With transition-state theory on HSE06-D3(BJ)//r2SCAN+rVV10 (no better than guessing on published processes), we obtain for the initial uptake of methylsilane with no inhibitor on bare Si0.5Ge0.5(100), with buckled dimers (p(2×2)) versus amorphous SiO2 with 4.1 OH per nm² (under 10 Pa of precursor) (remark: r2SCAN+rVV10 missed its lab check on sticking probabilities; first steps on ideal surfaces, not a film's selectivity; one patch of a glass that a learned potential made; the limits are for a further step that takes 1 s or no time; the slab has a lower form; this approach missed its lab check on selectivity) a lower limit of the log10 uptake rate ratio (bare SiGe to SiO$_{2}$) at 500 °C of 7.5, a lower limit of the log10 uptake rate ratio (bare SiGe to SiO$_{2}$) at 600 °C of 5.3, an upper bound of the log10 uptake rate on bare SiGe relative to SiO$_{2}$ at 500 °C of 8.8 and an upper bound of the log10 uptake rate on bare SiGe relative to SiO$_{2}$ at 600 °C of 8.0.